Computed values

With PET-OMat-S (machine-learned potential), we obtain for ZnRu7Si8 (Fd-3m, no. 227) (dopants far apart) a pair interaction energy E_int (negative values indicate attraction) of -0.043 eV.
Calculations on CaCu2Al2 (I4/mmm, no. 139) with HISS (remark: doubtful) yield a density of electronic states g(E) within roughly 0.2 eV on either side of the Fermi level of 0.350 states/eV per atom.
Calculations on ScIn3S6 (P2_1/m, no. 11) with r²SCAN yield a cell volume per atom of 21.0 Å^3/atom.
With vdW-DF2, we obtain for the (110) surface of BaSr3Cu2 (C2/m) (4.2 Å film) a workfunction of 2.86 eV.